{"formula": "MgS2", "sg": "R-3m", "case": "(11-20) surface, 3.9 Å film", "xc": "r²SCAN", "mean NN distance [Å]": 2.197, "distance between the top and bottom atomic planes of the slab [Å]": 2.341, "minimum distance between any two atoms [Å]": 2.096}
{"formula": "RuCo2CuAl4", "sg": "P4/mmm", "case": "neutral Vac(Ru) center, 32-atom cell", "xc": "r²SCAN", "near-Fermi-level density of states (DOS, window half-width ≈ 0.4 eV) [states/eV per atom]": 0.417}
{"formula": "Cs2SnBrI3", "sg": "Immm", "case": "(100) slab, 8.6 Å film", "xc": "rMS-RPBEl", "remark": "doubtful: it includes the strain energy of another functional's geometry", "surface energy γ [J/m^2]": 0.1}
{"formula": "Nb8Sn3AuC4", "sg": "Imm2", "xc": "r²SCAN", "ρ_calc [g/cm³]": 8.907, "mean NN distance [Å]": 2.379, "cell parameter a [Å]": 3.223, "b [Å]": 27.94, "c lattice constant [Å]": 5.567, "Au–neighbour distance averaged over the 12 closest atoms [Å]": 3.096}